Calculated properties

| Compound | System | Functional | Remark | Initial-state Zn 1s core-level binding energy shift relative to the Zn average in the defect-free film [eV] | Zn 1s BE shift (initial state only, same atom, defective minus pristine) [eV] |
|---|---|---|---|---|---|
| amorphous phase of In-Ga-Zn-O with 1:1:2 cation stoichiometry | Zn atom (bonded to 5 O; to 4 O without the defect; 3.93 Å from the defect) at interstitial H (charge -1; as a hydroxyl; nearest metals Zn at 2.3 Å, Zn at 2.5 Å, Zn at 2.6 Å, In at 2.9 Å and Zn at 2.9 Å) | r2SCAN meta-GGA | not checked against measurements; a learned potential made the glass; it may ionize in a larger cell; metals trap two of the electrons, and in HSE06 such forms are almost never as stable as charge +1; includes a lasting rearrangement of the glass; without the cell's charged background, about 0.2 eV higher per unit of positive charge; with the core hole its sign may differ | 0.02 | -0.12 |
| amorphous In-Ga-Zn oxide (In:Ga:Zn = 4:1:1) | Zn atom (bonded to 4 O; 3.00 Å from the defect) at an O vacancy holding one H (charge +1; as H on metal; the missing O was bonded to 3 In and 1 Ga; nearest metals In at 2.1 Å, Ga at 2.2 Å, In at 2.3 Å, In at 2.7 Å and Zn at 3.0 Å) | r2SCAN meta-GGA | not checked against measurements; a learned potential made the glass; without the cell's charged background, about 0.2 eV higher per unit of positive charge; with the core hole its sign may differ | 0.29 | 0.12 |
| non-crystalline InGaZnO₄ | Zn atom (bonded to 4 O; 3.31 Å from the defect) at an O vacancy holding one H (charge +1; as H on metal; the missing O was bonded to 1 In and 2 Ga; nearest metals Ga at 1.9 Å, Ga at 2.1 Å, In at 2.3 Å, Zn at 2.8 Å and Zn at 3.1 Å) | r2SCAN meta-GGA | not checked against measurements; a learned potential made the glass; includes a lasting rearrangement of the glass; without the cell's charged background, about 0.2 eV higher per unit of positive charge; with the core hole its sign may differ | 0.18 | 0.09 |
| amorphous indium-zinc oxide (1:3 In:Zn) | Zn atom (bonded to 4 O; 3.64 Å from the defect) at an O vacancy holding one H (charge +1; as H on metal; the missing O was bonded to 1 In and 3 Zn; nearest metals Zn at 1.9 Å, Zn at 2.0 Å, In at 2.3 Å, Zn at 2.4 Å and Zn at 3.1 Å) | r2SCAN meta-GGA | not checked against measurements; a learned potential made the glass; without the cell's charged background, about 0.2 eV higher per unit of positive charge; with the core hole its sign may differ | -0.14 | -0.02 |
| amorphous Ga-Zn oxide (Ga:Zn = 1:1) | Zn atom (bonded to 5 O; 3.91 Å from the defect) at an O vacancy holding one H (charge -1; as H on metal; the missing O was bonded to 2 Ga and 2 Zn; nearest metals Ga at 1.5 Å, Ga at 1.6 Å, Zn at 1.9 Å, Zn at 2.4 Å and Zn at 2.9 Å) | r2SCAN meta-GGA | not checked against measurements; a learned potential made the glass; metals trap two of the electrons, and in HSE06 such forms are almost never as stable as charge +1; without the cell's charged background, about 0.2 eV higher per unit of positive charge; with the core hole its sign may differ | -0.17 | -0.12 |
| amorphous phase of In-Ga-Zn-O with 2:2:1 cation stoichiometry | Zn atom (bonded to 5 O; 3.65 Å from the defect) at interstitial H (charge +1; as a hydroxyl; nearest metals Ga at 2.4 Å, Ga at 2.4 Å, In at 2.9 Å, In at 3.1 Å and Ga at 3.1 Å) | r2SCAN meta-GGA | not checked against measurements; a learned potential made the glass; without the cell's charged background, about 0.2 eV higher per unit of positive charge; with the core hole its sign may differ | 0.15 | 0.13 |
| amorphous phase of In-Ga-Zn-O with 1:1:4 cation stoichiometry | Zn atom (neighbours O at 1.96, 1.98, 2.06 and 2.06 Å; nearest metal Zn at 3.08 Å; 2.13 Å from the defect) at an O vacancy (charge +2; the missing O was bonded to 1 In, 1 Ga and 2 Zn; nearest metals Zn at 1.7 Å, Zn at 2.1 Å, Ga at 2.3 Å, In at 2.7 Å and Zn at 3.1 Å) | r2SCAN meta-GGA | not checked against measurements; a learned potential made the glass; without the cell's charged background, about 0.2 eV higher per unit of positive charge; with the core hole its sign may differ | 0.49 | 0.70 |
| amorphous phase of In-Ga-Zn-O with 1:3:6 cation stoichiometry | Zn atom (bonded to 4 O; 3.72 Å from the defect) at an O vacancy holding one H (charge -1; as H on metal; the missing O was bonded to 2 Ga and 2 Zn; nearest metals Ga at 1.8 Å, Ga at 2.2 Å, Zn at 2.4 Å, Zn at 2.6 Å and Zn at 2.9 Å) | r2SCAN meta-GGA | not checked against measurements; a learned potential made the glass; metals trap two of the electrons, and in HSE06 such forms are almost never as stable as charge +1; without the cell's charged background, about 0.2 eV higher per unit of positive charge; with the core hole its sign may differ | -0.36 | -0.46 |
| amorphous phase of In-Ga-Zn-O with 2:1:1 cation stoichiometry | Zn atom (bonded to 4 O; 2.48 Å from the defect) at interstitial H (charge -1; as a hydroxyl; nearest metals Zn at 2.4 Å, Zn at 2.5 Å, In at 2.6 Å, In at 2.8 Å and In at 3.0 Å) | r2SCAN meta-GGA | not checked against measurements; a learned potential made the glass; metals trap two of the electrons, and in HSE06 such forms are almost never as stable as charge +1; without the cell's charged background, about 0.2 eV higher per unit of positive charge; with the core hole its sign may differ | -0.25 | 0.01 |
| amorphous In-Ga-Zn oxide (In:Ga:Zn = 1:3:2) | Zn atom (bonded to 4 O; 3.75 Å from the defect) at an O vacancy (charge +2; the missing O was bonded to 3 Ga; nearest metals Ga at 2.3 Å, Ga at 2.6 Å, Ga at 2.8 Å, Ga at 2.8 Å and Zn at 2.9 Å) | r2SCAN meta-GGA | not checked against measurements; a learned potential made the glass; without the cell's charged background, about 0.2 eV higher per unit of positive charge; with the core hole its sign may differ | -0.17 | 0.03 |
| amorphous In-Zn oxide (In:Zn = 1:2) | Zn atom (bonded to 4 O; 3.39 Å from the defect) at an O vacancy holding one H (charge -1; as H on metal; the missing O was bonded to 2 In and 2 Zn; nearest metals Zn at 1.9 Å, Zn at 2.0 Å, In at 2.2 Å, In at 2.4 Å and Zn at 3.3 Å) | r2SCAN meta-GGA | not checked against measurements; a learned potential made the glass; it may ionize in a larger cell; metals trap two of the electrons, and in HSE06 such forms are almost never as stable as charge +1; without the cell's charged background, about 0.2 eV higher per unit of positive charge; with the core hole its sign may differ | 0.16 | 0.02 |
| amorphous phase of In-Ga-Zn-O with 2:1:3 cation stoichiometry | Zn atom (neighbours O at 1.88 and 1.96 Å; H at 1.59 Å; nearest metal Zn at 2.66 Å; 1.59 Å from the defect) at an O vacancy holding two H (charge +2; as one H on metal and a hydroxyl; the missing O was bonded to 1 In and 2 Zn; nearest metals Zn at 1.9 Å, In at 2.2 Å, Zn at 2.4 Å, In at 3.1 Å and Zn at 3.6 Å) | r2SCAN meta-GGA | not checked against measurements; a learned potential made the glass; without the cell's charged background, about 0.2 eV higher per unit of positive charge; with the core hole its sign may differ | 1.58 | 0.64 |